Computed values

Within r2SCAN+rVV10, a wurtzite Al0.67Sc0.33N(0001) film sandwiched between two W(110) electrodes under short-circuit boundary conditions (6 cation planes thick, ordered alloy with zigzag chains of the rarer cation, bcc W strained to fit the film, abrupt single-domain model, planes counted from the interface that the polarization points away from) (remark: not checked against measurements) is found to have a mean Bader charge per cation in cation plane 1 of 2.18 e, a mean Bader charge per cation in cation plane 2 of 2.22 e, a mean Bader charge per cation in cation plane 3 of 2.22 e, a mean Bader charge per cation in cation plane 4 of 2.22 e, a mean Bader charge per cation in cation plane 5 of 2.22 e and a mean Bader charge per cation in cation plane 6 of 2.08 e.
Within r2SCAN+rVV10//rev-vdW-DF2, CH2CHC(a) → CHCHC(a) + H(a) on the (110) face of CsCl-prototype RuSi terminated by both Ru and Si (remark: the same calculation in rev-vdW-DF2 missed its lab check) is found to have an activation energy (E_a) relative to the adsorbed reactant state of 1.48 eV.
An In atom (neighbours O at 2.12, 2.12, 2.27, 2.40 and 2.46 Å; H at 1.75 Å; nearest metal In at 3.23 Å; 1.75 Å from the defect) at an O vacancy holding one H (charge -1; as H on metal; the missing O was bonded to 2 In and 1 Ga; nearest metals Ga at 1.5 Å, In at 1.8 Å, In at 2.3 Å, Zn at 3.1 Å and Zn at 3.2 Å) in InGaZnO4 quenched into the amorphous state at 3 K ps⁻¹ was studied in r2SCAN ΔSCF (remark: not checked against measurements; a learned potential made the glass; it may ionize in a larger cell; metals trap two of the electrons, and in HSE06 such forms are almost never as stable as charge +1; without the cell's charged background, about 0.2 eV higher per unit of positive charge), where its ΔBE(In 3d) relative to the In mean in the defect-free film equals -0.58 eV.
CsCl-type LuCd in Pm-3m (r2SCAN structure) was studied in LAK + Boltzmann transport with a constant mean free path (remark: the same calculation in r2SCAN missed its lab check; the mean Hall coefficient's sign depends on the scattering that is assumed), where its ordinary R_H (295 K, B → 0) equals 1.19 ×10⁻¹⁰ m³/C.
Within PBEsol ΔSCF on r2SCAN+rVV10 geometries, an N atom (in C9H22N3, which has no bond to the surface; bonded to 3 C) of reacted N,N'-diisopropyl-N'',N''-dimethylguanidine (turned into C9H22N3 (with H from the slab, with no bond to the surface)) on OH-terminated α-cristobalite SiO2(101) bearing 4.9 single Si–OH groups per square nanometer (coverage 0.61 × 10¹⁴ cm⁻²) (remark: not checked against measurements; other products may be lower) is found to have a core-level N 1s binding-energy shift (relative to N bonded to 3 C in gaseous Hguan) of 1.27 eV.
Within detailed balance with unit sticking on optB88-vdW//rev-vdW-DF2, CH3NCH2 adsorbed on Si/Ti-terminated Ti5Si3(0001) (remark: the same calculation in rev-vdW-DF2 missed its lab check on binding energies; the program warned about an electronic state) is found to have a log10 of the desorption rate constant in s⁻¹ at 200 °C of -11.2, a log10 of the desorption rate constant in s⁻¹ at 300 °C of -6.1 and a log10 of the desorption rate constant in s⁻¹ at 400 °C of -2.6.
Within PBEsol ΔSCF on r2SCAN+rVV10 geometries, a Cl atom (in Cl2HSi; bonded to Si, and to Zr of the surface) of reacted SiHCl3 (split into Cl2HSi (on O and Zr) and Cl (on Zr)) on hydroxylated monoclinic ZrO2(-111), with 4.5 bridging OH per nm² (coverage 0.75 per nm²) (remark: its lab check passed, but had no case like this; other products may be lower) is found to have a binding energy E_b of the chlorine 2p3/2 level with respect to the vacuum level of the surface without adsorbates (calibrated to one measured line) of 203.83 eV.
NMe2Pr adsorbed on hydroxylated α-Al2O3(0001), with 15.3 bridging OH per nm² (coverage 0.73 per nm², intact) was studied in r2SCAN+rVV10, where its distortion energy of the surface on adsorption equals 0.05 eV, its distortion energy of the adsorbate, E_dist,ads equals 0.03 eV, its interaction energy of the deformed adsorbate and surface equals -0.90 eV and its E_c^nl contribution to E_ads equals -0.41 eV.
Ta adatom at a close-packed Mo(110) step was studied in r2SCAN+rVV10 (remark: this method missed its lab check on metal adatoms; the slab's magnetism may be an artefact), where its atomic adsorption energy at the ascending step edge, relative to the free atom (negative if bound) equals -7.953 eV.
the Cu monomer on a monolayer of W strained pseudomorphically to Ru(0001) was studied in r2SCAN+rVV10 (remark: this method missed its lab check on metal adatoms; the added element's arrangement is assumed), where its adsorption energy relative to the free atom (negative = bound) equals -4.122 eV.
Within dielectric-dependent range-separated hybrid r2SCAN, free-standing 2H-MoS2 monolayer with an adsorbed Te atom (remark: such values missed their lab check) is found to have a (+/0) level relative to the valence band maximum of 0.29 eV, a (+/0) level's depth below the conduction band minimum of 2.46 eV, a vacuum-aligned ε(+1/0) of -6.37 eV, a (0/-) level relative to the valence band maximum of 2.80 eV, a (0/-) level's depth below the conduction band minimum of -0.05 eV and a vacuum-aligned ε(0/-1) of -3.85 eV.
Within PBE0-D3(BJ), the gas-phase reaction SiH3(NiPr2) + NH3 → SiH2(NH2)(NiPr2) + H2 (remark: not checked against measurements; the barrier from the reactants' complex may be much higher) is found to have a ΔH‡ (298 K), one step, relative to separated reactants of 136.4 kJ mol⁻¹ and an activation entropy at 298 K and 1 bar for a single step, relative to separated reactants of -165 J/(mol K).